Computed values

According to r2SCAN meta-GGA, Ta4Rh3Pd9 in P-6m2 has an interband part of Im ε(ω) at a photon energy of 0.5 eV of 19, an interband part of Im ε(ω) at a photon energy of 0.75 eV of 19, an interband part of Im ε(ω) at a photon energy of 1 eV of 26, an interband part of Im ε(ω) at a photon energy of 1.25 eV of 30, an interband part of Im ε(ω) at a photon energy of 1.5 eV of 32 and an interband part of Im ε(ω) at a photon energy of 2 eV of 36.
At the r2SCAN meta-GGA level, Y5Cu2Sb in I4/mcm shows an interband part of Im ε(ω) at a photon energy of 3 eV of 7.2 and an interband part of Im ε(ω) at a photon energy of 5 eV of 6.7.
According to r2SCAN meta-GGA, Ag6AuBi in P4/mmm, No. 123 has an interband part of Im ε(ω) at a photon energy of 0.5 eV of 81, an interband part of Im ε(ω) at a photon energy of 0.75 eV of 64, an interband part of Im ε(ω) at a photon energy of 1 eV of 41, an interband part of Im ε(ω) at a photon energy of 1.25 eV of 23, an interband part of Im ε(ω) at a photon energy of 1.5 eV of 19 and an interband part of Im ε(ω) at a photon energy of 2 eV of 11.
At the r2SCAN meta-GGA level, CoGa4 in R-3m, No. 166 shows an interband part of Im ε(ω) at a photon energy of 0.5 eV of 25, an interband part of Im ε(ω) at a photon energy of 0.75 eV of 27, an interband part of Im ε(ω) at a photon energy of 1 eV of 28, an interband part of Im ε(ω) at a photon energy of 1.25 eV of 27, an interband part of Im ε(ω) at a photon energy of 1.5 eV of 28 and an interband part of Im ε(ω) at a photon energy of 2 eV of 33.
At the r2SCAN meta-GGA level, TiMn2GaC2 in P63/mmc, No. 194 shows an interband part of Im ε(ω) at a photon energy of 0.5 eV of 28, an interband part of Im ε(ω) at a photon energy of 0.75 eV of 23, an interband part of Im ε(ω) at a photon energy of 1 eV of 30, an interband part of Im ε(ω) at a photon energy of 1.25 eV of 24, an interband part of Im ε(ω) at a photon energy of 1.5 eV of 28 and an interband part of Im ε(ω) at a photon energy of 2 eV of 25.
According to r2SCAN meta-GGA, Er3Rh3Ga8 in Immm, No. 71 has an interband part of Im ε(ω) at a photon energy of 3 eV of 18 and an interband part of Im ε(ω) at a photon energy of 5 eV of 9.0.
According to r2SCAN meta-GGA, CrH2 in I4/mmm, No. 139 has an interband part of Im ε(ω) at a photon energy of 3 eV of 9.2 and an interband part of Im ε(ω) at a photon energy of 5 eV of 5.4.
According to r2SCAN meta-GGA, BaAu4In4 in P42/nmc has an interband part of Im ε(ω) at a photon energy of 0.5 eV of 109, an interband part of Im ε(ω) at a photon energy of 0.75 eV of 66, an interband part of Im ε(ω) at a photon energy of 1 eV of 36, an interband part of Im ε(ω) at a photon energy of 1.25 eV of 25, an interband part of Im ε(ω) at a photon energy of 1.5 eV of 20 and an interband part of Im ε(ω) at a photon energy of 2 eV of 19.
At the r2SCAN meta-GGA level, Hf2RhPt in Pmc21, No. 26 shows an interband part of Im ε(ω) at a photon energy of 0.5 eV of 67, an interband part of Im ε(ω) at a photon energy of 0.75 eV of 45, an interband part of Im ε(ω) at a photon energy of 1 eV of 31, an interband part of Im ε(ω) at a photon energy of 1.25 eV of 19, an interband part of Im ε(ω) at a photon energy of 1.5 eV of 18 and an interband part of Im ε(ω) at a photon energy of 2 eV of 16.
According to r2SCAN meta-GGA, MgRu4Sn3 in I4/mmm, No. 139 has an interband part of Im ε(ω) at a photon energy of 0.5 eV of 14, an interband part of Im ε(ω) at a photon energy of 0.75 eV of 4.5, an interband part of Im ε(ω) at a photon energy of 1 eV of 3.0, an interband part of Im ε(ω) at a photon energy of 1.25 eV of 4.2, an interband part of Im ε(ω) at a photon energy of 1.5 eV of 6.7 and an interband part of Im ε(ω) at a photon energy of 2 eV of 16.
At the r2SCAN meta-GGA level, SrCaCu2Si2 in P-3m1 shows an interband part of Im ε(ω) at a photon energy of 0.5 eV of 3.5, an interband part of Im ε(ω) at a photon energy of 0.75 eV of 3.2, an interband part of Im ε(ω) at a photon energy of 1 eV of 24, an interband part of Im ε(ω) at a photon energy of 1.25 eV of 28, an interband part of Im ε(ω) at a photon energy of 1.5 eV of 17 and an interband part of Im ε(ω) at a photon energy of 2 eV of 8.7.
At the r2SCAN meta-GGA level, ZrPtIn5 in P4/mmm, No. 123 shows an interband part of Im ε(ω) at a photon energy of 3 eV of 18 and an interband part of Im ε(ω) at a photon energy of 5 eV of 6.7.
At the r2SCAN meta-GGA level, Pd15AuIn4 in P4/mmm, No. 123 shows an interband part of Im ε(ω) at a photon energy of 3 eV of 9.8 and an interband part of Im ε(ω) at a photon energy of 5 eV of 5.6.
At the r2SCAN meta-GGA level, Ag2Au5Sb in Cmmm, No. 65 shows an interband part of Im ε(ω) at a photon energy of 3 eV of 9.0 and an interband part of Im ε(ω) at a photon energy of 5 eV of 5.1.
According to r2SCAN meta-GGA, HfZrV2As2 in I4mm, No. 107 has an interband part of Im ε(ω) at a photon energy of 3 eV of 13 and an interband part of Im ε(ω) at a photon energy of 5 eV of 10.
According to r2SCAN meta-GGA, La4Ir2Ge in I-42d, No. 122 has an interband part of Im ε(ω) at a photon energy of 0.5 eV of 61, an interband part of Im ε(ω) at a photon energy of 0.75 eV of 28, an interband part of Im ε(ω) at a photon energy of 1 eV of 24, an interband part of Im ε(ω) at a photon energy of 1.25 eV of 25, an interband part of Im ε(ω) at a photon energy of 1.5 eV of 25 and an interband part of Im ε(ω) at a photon energy of 2 eV of 23.